HSE06 on r2SCAN geometries predicts that an O atom (bonded to 4 Zn; 3.56 Å from the defect) at interstitial H (charge -1; as a hydroxyl; nearest metals Zn at 2.2 Å, Zn at 2.4 Å, Zn at 2.5 Å, Zn at 2.5 Å and Zn at 2.6 Å) in amorphous In-Zn-O with In:Zn = 1:3 (remark: such values missed their lab check; a learned potential made the glass; it may ionize in a larger cell; metals trap two of the electrons, and in HSE06 such forms are almost never as stable as charge +1) has a quadrupole coupling C_Q of ¹⁷O of 3.58 MHz.
DFT (LDA) gives ZrO₂ in space group Pca2₁ (No. 29) ((011) film at +2% biaxial strain, uniform polarization reversal through the tetragonal structure) (remark: not checked against measurements) a switching barrier of 47.3 meV per formula unit and a spontaneous polarization (half the charge switched along c) of 51.9 μC/cm².